Computed values

Ga2NAs in R3m, (11-20) surface, 5.4 Å film | r2SCAN+rVV10 (remark: doubtful: it includes the strain energy of another functional's geometry) | γ_surf 0.68 J m⁻²